Simulation summary

ScAlO₃ in C2/m by SevenNet-l3i5 (machine-learned potential) -> shear modulus (Hill average) 74.77 GPa, Young's modulus (Hill average) 193.0 GPa; vs experiment: ScAlO3 (perovskite, Pnma): shear modulus 140 GPa (isotropic aggregate value)
BaTeO₄ in I4₁/a by DFT (PBEsol) -> shear modulus (Hill average) 24.44 GPa, Young's modulus (Hill average) 64.84 GPa, elastic constant C11 100.6 GPa, elastic constant C12 62.63 GPa, elastic constant C13 41.24 GPa, elastic constant C33 80.37 GPa
Zr₂Si₂SeS in P4mm by DFT (PBEsol) (remark: doubtful) -> shear modulus (Hill average) 76.14 GPa, Young's modulus (Hill average) 186.6 GPa, elastic constant C11 244.2 GPa, elastic constant C12 77.93 GPa, elastic constant C13 84.51 GPa, elastic constant C33 111.8 GPa
InGaAl2Sb4 in Cm by MACE-MPA-0 (machine-learned potential) -> shear modulus (Hill average) 23.02 GPa, Young's modulus (Hill average) 59.51 GPa, Poisson's ratio (Hill average) 0.293, Vickers hardness (empirical estimate) 3.476 GPa, longitudinal speed of sound in a polycrystal 4.040 km/s, transverse speed of sound in a polycrystal 2.187 km/s
Li₄NI in R3̄m by PET-OMat-S (machine-learned potential) -> shear modulus (Hill average) 34.73 GPa, Young's modulus (Hill average) 78.04 GPa, elastic constant C11 74.30 GPa, elastic constant C12 32.00 GPa, elastic constant C13 -6.92 GPa, elastic constant C33 126.5 GPa
Pd₂GeSi in Pmn2₁ by PET-OMAD-S (machine-learned potential) -> shear modulus (Hill average) 53.62 GPa, Young's modulus (Hill average) 143.5 GPa, Poisson's ratio (Hill average) 0.338, longitudinal speed of sound in a polycrystal 5.048 km/s, transverse speed of sound in a polycrystal 2.498 km/s, elastic Debye temperature 337.4 K
Mg₂ZnCd₃O₆ in Cm by MACE-MPA-0 (machine-learned potential) -> shear modulus (Hill average) 28.49 GPa, Young's modulus (Hill average) 77.91 GPa, highest zone-centre vibration of the computed cell 525.2 cm⁻¹, energy of mixing from MgZn2O3 and MgCd2O3 in the Cm structure 9.166 meV/atom
AgCuAu₂Sn₂ in Immm by PET-MAD-S 1.6 (machine-learned potential) -> shear modulus (Hill average) 22.44 GPa, Young's modulus (Hill average) 62.08 GPa, Poisson's ratio (Hill average) 0.384, longitudinal speed of sound in a polycrystal 3.212 km/s, transverse speed of sound in a polycrystal 1.396 km/s, elastic Debye temperature 175.0 K
SnSiO4 in C2221 by DFT (PBEsol) -> shear modulus (Hill average) 15.81 GPa, Young's modulus (Hill average) 30.55 GPa
PdPt₃S₄ in Fmmm by DFT (PBEsol) -> shear modulus (Hill average) 30.30 GPa, Young's modulus (Hill average) 84.77 GPa, highest zone-centre vibration of the computed cell 462.9 cm⁻¹, energy of mixing from PtS and PdS in the P42/mmc structure -0.601 meV/atom, Poisson's ratio (Hill average) 0.399, longitudinal speed of sound in a polycrystal 4.403 km/s
InGaScN₃ in P2₁ by PET-OMat-S+D3(BJ) (machine-learned potential) -> shear modulus (Hill average) 57.00 GPa, Young's modulus (Hill average) 151.2 GPa, highest zone-centre vibration of the computed cell 619.5 cm⁻¹, Poisson's ratio (Hill average) 0.326, longitudinal speed of sound in a polycrystal 6.357 km/s, transverse speed of sound in a polycrystal 3.227 km/s
Li4Ga4SiGe3 in P-43m by PET-OMat-S (machine-learned potential) -> shear modulus (Hill average) 35.65 GPa, Young's modulus (Hill average) 87.89 GPa, highest zone-centre vibration of the computed cell 316.1 cm⁻¹, energy of mixing from LiGaSi and LiGaGe in the F-43m structure 1.730 meV/atom, Poisson's ratio (Hill average) 0.233, longitudinal speed of sound in a polycrystal 4.871 km/s